Calculated properties

orthorhombic Ga2 Ge1 Pd8 (Immm), (001) facet, film thickness 11.4 Å by r²SCAN+SOC (remark: doubtful: it includes the strain energy of another functional's geometry) -> surface energy γ 1.55 J/m²
rhombohedral Ca2 Cu1 Mg2 (R$\bar{3}$m) by HSE -> DOS within ~0.2 eV of E$_{F}$ 0.415 states/eV per atom
monoclinic Mg3 Pt7 (C2/m), (100) facet, film thickness 20.8 Å by HSE (remark: doubtful: it includes the strain energy of another functional's geometry) -> surface energy γ 1.51 J/m²
tetragonal Ag1 Cu2 Ni3 Sn2 (P$\bar{4}$m2), neutral antisite Ag on the Cu sublattice, cell size N$_{atoms}$ = 32 by r²SCAN -> mean radial displacement of the defect's first coordination shell (positive outward) 0.054 angstrom, largest displacement of a host atom 0.075 angstrom
monoclinic Co1 Cr1 P2 (P2$_{1}$/m), (010) facet, film thickness 10.7 Å by PET-OMat-S (machine-learned potential) -> surface energy γ 1.80 J/m²
orthorhombic Cd2 S3 Se1 Zn2 (Fmm2) by HSE -> calculated largest eigenvalue gap in the neighborhood of the Fermi level 2.258 eV, calculated occupied-unoccupied gap 2.258 eV
orthorhombic Cu2 Ni1 Sc3 (Cmmm), (010) facet, film thickness 20.2 Å by mBEEF -> calculated bandgap 0.00 eV
Li2TlSbBr6 (R-3), Te substituting for Br, 1 in 18 by HSE -> calculated largest eigenvalue gap in the neighborhood of the Fermi level 1.910 eV, calculated occupied-unoccupied gap 1.026 eV, net μ$_{spin}$ per cell 1 μB, largest local spin magnetic moment μ$_{spin}$ 0.536 μB